First-principles data

spinel CdSc2Se4 was studied in r2SCAN meta-GGA, where its energy of formation equals -1.63 eV/atom.
Within r²SCAN+rVV10, the (2-1-13) surface of Ta8Ru in R-3 is found to have a surface energy of 2.97 J/m2.